Simulation summary

Task: estimate the transition-state theory on rev-vdW-DF2//r2SCAN+rVV10 result for the reaction C7H5O2* + H* → C6H6 + CO2* at a full inhibitor layer of benzoic acid (bound by PhCOOH + NH2* → C7H5O2* + NH3; 4.3 per nm²) on amorphous Si3N4 with 4.3 NH2 and 4.3 NH per nm² (1.16 nm² cell) (remark: r2SCAN+rVV10 missed its lab check on layers' densities and losses; its edge-sharing tetrahedra may be unusually reactive; one patch of a glass that a learned potential made; the loss may only thin the layer; the slab has a lower form; with estimated vibrations).
Answer: log10(r_net / s⁻¹) per site at 150 °C, competing reactions neglected -29.5, log10(r_net / s⁻¹) per site at 250 °C, competing reactions neglected -21.2, log10(r_net / s⁻¹) per site at 350 °C, competing reactions neglected -15.6 and log10(r_net / s⁻¹) per site at 450 °C, competing reactions neglected -11.5

Q: What does transition-state theory on optB88-vdW//r2SCAN+rVV10 give for the reaction HfCl4 → HfCl3* + Cl* at a full inhibitor layer of butanethiol (bound by BuSH → C4H9S* + H*; 0.7 per nm²) on dried amorphous SiO2, with strained, exposed Si and 1.4 free OH per nm² (1.45 nm² cell, gas at 10 Pa) (remark: not checked against measurements; from a constrained structure, not a true saddle; one patch of a glass that a learned potential made; the product can fall back, so it assumes a further step that takes 1 s; the slab has a lower form; with estimated vibrations)?
A: The log10(r_net / s⁻¹) per site at 150 °C, competing reactions neglected is -1.0, the log10(r_net / s⁻¹) per site at 250 °C, competing reactions neglected is -3.2 and the log10(r_net / s⁻¹) per site at 350 °C, competing reactions neglected is -4.7.